Simulation summary

Crystal; Space group; Case; Theory; Remark; Result
MoPBr; P-6m2; at 1.5 GPa; PBE+D3(BJ); -; density of states within about 0.2 eV of the Fermi energy 0.854 states/eV per atom
PbGe (lead germanide); No. 216; -; PBEsol; -; "density of states within about 0.2 eV of the Fermi energy 0.168 states/eV per atom; mean Fermi velocity ⟨v_F⟩ 8.331 10⁵ m/s"
TiSe₂ (titanium selenide); No. 137; -; GFN1-xTB (tight binding); doubtful; density of states within about 0.2 eV of the Fermi energy 1.926 states/eV per atom
ordered Ta₀.₅Nb₀.₅Te₂; No. 187; under biaxial strain of -1% in the (0001) plane; rev-vdW-DF2; -; "density of states within about 0.2 eV of the Fermi energy 0.995 states/eV per atom; strain-induced change in total energy 2.089 meV/atom; mean in-plane normal stress in the tension-positive convention -1.310 GPa"
TiNbRu₂ intermetallic; No. 123; applied [110]–[001] shear of +1.2%; PBE+rVV10L; -; "density of states within about 0.2 eV of the Fermi energy 0.800 states/eV per atom; mean Fermi velocity ⟨v_F⟩ 3.287 10⁵ m/s"
HfZr₂N₃ (hafnium zirconium nitride); No. 164; +1.5% strain applied along the [0001] axis; PBEsol; -; density of states within about 0.2 eV of the Fermi energy 0.311 states/eV per atom
YCd₃ intermetallic; No. 225; at a pressure of 4 GPa; PBEsol; -; "density of states within about 0.2 eV of the Fermi energy 0.307 states/eV per atom; mean Fermi velocity ⟨v_F⟩ 8.585 10⁵ m/s"
InPN₂; No. 59; -; r2SCAN; -; density of states within about 0.2 eV of the Fermi energy 0.130 states/eV per atom
W2Ru3; I4/mmm; -; RPBE; -; density of states within about 0.2 eV of the Fermi energy 0.892 states/eV per atom
LiCuBi₂S₆ (lithium copper bismuth sulfide); No. 146; under biaxial strain of +2.4% in the (0001) plane; PBEsol; -; "density of states within about 0.2 eV of the Fermi energy 0.680 states/eV per atom; strain-induced change in total energy 4.730 meV/atom; mean in-plane normal stress in the tension-positive convention 1.549 GPa"
CoGe; P63/mmc; -; PW91; -; "density of states within about 0.2 eV of the Fermi energy 0.550 states/eV per atom; mean Fermi velocity ⟨v_F⟩ 5.037 10⁵ m/s"
Hf2V2Si3Ge; Pm; -; PBE; -; density of states within about 0.2 eV of the Fermi energy 0.574 states/eV per atom
NiAuGe₂ (nickel gold germanide); No. 31; -; PBEsol; -; density of states within about 0.2 eV of the Fermi energy 0.492 states/eV per atom
Hf₄Al₂CN; No. 164; under biaxial strain of +1.5% in the (0001) plane; r2SCAN; -; density of states within about 0.2 eV of the Fermi energy 0.327 states/eV per atom
anti-NiAs-type NbN; -; -; rSCAN; -; "density of states within about 0.2 eV of the Fermi energy 0.191 states/eV per atom; mean Fermi velocity ⟨v_F⟩ 4.383 10⁵ m/s"
Ba2TiRuO6; C2/m; on the lattice of Ba2PbRuO6; revTPSS; -; "density of states within about 0.2 eV of the Fermi energy 0.203 states/eV per atom; spin polarization around the Fermi energy -75.84 %; max. atomic spin moment m_s 1.420 Bohr magnetons"
CsCl-type LuAu; -; under biaxial strain of -2% in the (111) plane; SCAN; -; "density of states within about 0.2 eV of the Fermi energy 0.425 states/eV per atom; mean Fermi velocity ⟨v_F⟩ 8.262 10⁵ m/s; strain-induced change in total energy 11.46 meV/atom; mean in-plane normal stress in the tension-positive convention -4.019 GPa"
TaSe₂ (tantalum selenide); No. 194; under biaxial strain of -0.75% in the (0001) plane; PBE; -; density of states within about 0.2 eV of the Fermi energy 0.814 states/eV per atom
La3ScC; Pm-3m; -; LAK; -; density of states within about 0.2 eV of the Fermi energy 1.315 states/eV per atom
SnSb2Se2Te2; R-3m; -0.8% biaxial strain in the (0001) plane; PBEsol; -; "density of states within about 0.2 eV of the Fermi energy 0.225 states/eV per atom; strain-induced change in total energy 0.545 meV/atom; mean in-plane normal stress in the tension-positive convention -0.445 GPa"
rock-salt TiN; Fm-3m; -; PBE; -; "density of states within about 0.2 eV of the Fermi energy 0.406 states/eV per atom; mean Fermi velocity ⟨v_F⟩ 7.275 10⁵ m/s"
Zr2WTiSi4; Pm; -2.4% uniaxial strain along [100], other dimensions held; vdW-DF-C09; -; density of states within about 0.2 eV of the Fermi energy 0.542 states/eV per atom
MnP (manganese phosphide); No. 62; -; PW91; -; density of states within about 0.2 eV of the Fermi energy 1.054 states/eV per atom
Hf₂Ti₂VN₅ (hafnium titanium vanadium nitride); No. 12; under biaxial strain of +2% in the (001) plane; LAK; -; density of states within about 0.2 eV of the Fermi energy 0.353 states/eV per atom